an O vacancy with 2 N replacing 2 neighboring O near the a-SiO2/a-InGaZnO4 interface (model 2) (distance from interface 1 into the amorphous InGaZnO4: 3.2 Å) was studied in HISS (remark: one site in one model; one charge is only metastable; involves a charge at which two N have bonded as N2 or its anion; the defect moves or rebonds away from this site; a nearby site is lower; a lower state of another sort isn't counted; includes a wider rearrangement of the stack; an unsure charge correction; the same calculation in HSE06 missed its lab check), where its ε(+6/+5) − E_VBM, a-InGaZnO4 equals 4.58 eV.

The Si_B-C_N associate in c-BN (charge +1, spin 1/2, about C3v symmetry, nucleus: N with 4 B at 1.56 to 1.58 Å, 2.43 Å from the atom with the most spin, mean of 3 alike) was studied in HSE06 (remark: probably depends on the cell's size), where its ¹⁴N Fermi contact hyperfine constant equals 4.82 MHz, its axial part b of the ¹⁴N hyperfine interaction (A∥ = a_iso + 2b) equals 4.51 MHz, its ¹⁴N NQCC equals 0.59 MHz, its η_Q equals 0.05, its spin density integrated over the atom's Voronoi cell equals 0.071 electrons and its atomic s spin population ρ_s (PAW sphere) equals 0.003 electrons.

Within ωB97X-D3(BJ), the ligand-exchange pathway from MoH(O)2Br + AlH3 to MoH2(O)2 + AlH2Br in the gas phase is found to have a S(TS) − ΣS(isolated starting reactants) at 298 K and 1 bar for step 2 of 2 on the singlet path of -151.4 J/(mol K) and a zero-point energy contribution to the transition-state enthalpy relative to the separated reactants (singlet pathway, step 2 of 2) of 12.8 kJ mol⁻¹.

A Ga atom (bonded to 5 O at 1.91 to 2.03 Å) in indium gallium oxide (amorphous, 1 In per 1 Ga) (defect-free, melt-quenched sample 8) was studied in HSE06 on r²SCAN geometries (remark: such values missed their lab check; a learned potential made the glass), where its ⁷¹Ga quadrupole coupling constant (C_Q) equals 24.6 MHz.

gaseous NbF3 (name: niobium trifluoride) was studied in binary-encounter-Bethe (BEB) theory on G0W0 levels//ωB97X-D3(BJ) (remark: not checked against measurements; a ground state's spin is unsure), where its total cross section for ionization by electron impact at 10 eV equals 0.156 Å², its total cross section for ionization by electron impact at 12 eV equals 0.434 Å², its total cross section for ionization by electron impact at 15 eV equals 0.803 Å², its total cross section for ionization by electron impact at 20 eV equals 2.26 Å², its total cross section for ionization by electron impact at 30 eV equals 4.61 Å² and its total cross section for ionization by electron impact at 50 eV equals 6.91 Å².

Within PW6B95-D3(BJ)//ωB97X-D3(BJ), the gas-phase reaction Hf(MeCp)2(CH3)2 + SiF(OH)(OSiH3)2 → Hf(OSiF(OSiH3)2)(MeCp)(CH3)2 + MeCpH (second reactant: a molecular model of a silanol beside a fluoride; surface modeled: silica; MeCpH: 1-methylcyclopentadiene) (remark: not checked against measurements; part of the path wasn't followed, so the barrier may be higher) is found to have a singlet TS enthalpy relative to isolated reactants (T = 298 K) of 50.1 kJ mol⁻¹.

The adsorbed product of the step Ge-H* + ZrCp(NMe2)3 → Ge-Zr(C5H5)(NMe2)2* + HNMe2 on H/Ge(100)-(2×1) (1 ML, one H per dimer atom) (at a coverage of 0.78/nm²) was studied in r²SCAN on r²SCAN+rVV10 geometries (remark: the product may have lower forms), where its vacuum level with the adsorbate relative to that of the adsorbate-free surface equals -0.86 eV.

gaseous SiHFClBr (name: bromochlorofluorosilane) was studied in binary-encounter-Bethe (BEB) theory on G0W0 levels//ωB97X-D3(BJ) (remark: not checked against measurements), where its total cross section for ionization by electron impact at 100 eV equals 10.8 Å², its total cross section for ionization by electron impact at 200 eV equals 8.50 Å², its total cross section for ionization by electron impact at 500 eV equals 4.97 Å² and its total cross section for ionization by electron impact at 1000 eV equals 3.01 Å².

Zn on Ta's site in amorphous Cu50Ta50 (mean over sites) was studied in r²SCAN (remark: this method missed its lab check; a learned potential made the glass; only 2 sites gave a value; sites were chosen for an easy hop of the host's atom), where its vacancy-mechanism activation energy referenced to Ta self-diffusion, ΔE_m − E_b with E_b positive for attraction equals -0.15 eV.

Within PBEsol, the band of the bend of SiH bonded to Ge and two Si (2 modes per cell) at the reacting site after the step GeH4(g) → GeH3* + H* (at the two atoms of one dimer (bare Si and bare Ge)) on Si(001)-2×1 with all other surface sites capped by H (cell covering 2.4 square nanometres) (remark: not checked against measurements; the product may have lower forms) is found to have an integrated IR absorption intensity per cell, polarised along the surface normal of 0.5 km/mol.

A free-standing 0.44 nm thick (0001) film of NbSi2 in P6222 (2 atomic layers, 300 K, current along [10-10]) was studied in PBEsol on rescaled r²SCAN geometries (remark: not checked against measurements), where its bulk-normalized conductivity (CRTA, same τ as bulk) equals 2.67.

an isolated Ni adatom on Al(111) under 3% biaxial compressive strain was studied in RPBE (remark: the same calculation in r2SCAN+rVV10 missed its lab check on metal adatoms), where its adsorption energy relative to the free atom (negative = bound) equals -3.526 eV.

Within r²SCAN+rVV10, the nonpolar orthorhombic Pbcn polymorph of HfO2 at cation fractions of 6.25% Ba and 12.5% Nb (cell and ions relaxed to zero stress, single Hf26Nb4Ba2O64 SQS cell) is found to have an effective coordination number around Nb of 5.5, a mean interatomic distance from Nb to its bonded neighbors of 1.986 Å, an effective coordination number around Hf of 5.8, a mean interatomic distance from Hf to its bonded neighbors of 2.087 Å, an effective coordination number around Ba of 7.1 and a mean interatomic distance from Ba to its bonded neighbors of 2.566 Å.

Within rev-vdW-DF2 on r²SCAN+rVV10 geometries, the reaction W-O + HF → W-F + H-O of one molecule with one W-O bond in amorphous WO3 network (representative scissile bond of 1.94 Å, attacked W center 6-fold coordinated by O, departing O 2-fold by W with a bond angle of 121°) (remark: barely checked against measurements; a learned potential made the glass; its cells are open ones, with large voids; probably about 0.2 eV too low, to judge by coupled cluster on molecules; the search is unsure in glasses with a metal; the attacked bond doesn't fully break) is found to have an E_TS (vs. free gas + empty glass) of 0.69 eV and an activation energy relative to the molecule's lowest-energy state next to the bond of 0.96 eV.

Within LAK on r²SCAN geometries, an O atom (bonded to 1 Ga and 3 Zn; 3.96 Å from the defect) at an O vacancy (charge 0; the missing O was bonded to 1 Ga and 3 Zn; nearest metals Ga at 1.6 Å, Zn at 1.7 Å, Zn at 2.6 Å, Zn at 2.8 Å and Ga at 3.2 Å) in gallium zinc oxide (amorphous, 1 Ga per 5 Zn) (remark: such values missed their lab check; a learned potential made the glass) is found to have a nuclear quadrupole coupling constant C_Q of ¹⁷O of -2.41 MHz.

Within r²SCAN+rVV10, a gain peak (mostly the antisymmetric N-H stretch of weakly hydrogen-bonded NH2 bonded to Si) in the infrared difference spectrum (after less before, reacting groups only, field normal to the surface, 20 cm-1 line width) of the step N-HfCl3* + N2H4 → N-HfCl2(NHNH2)* + HCl (earlier: HfCl4 binds at N-H and loses Cl as HCl) on (0001) face of beta-Si3N4 carrying 6.0 NH2 sites and 6.0 NH sites per nm² (cell covering 1.5 square nanometres) (remark: not checked against measurements; the product may have lower forms) is found to have a ΔI_IR gained per cell (equal-height single line) of 5.4 km/mol.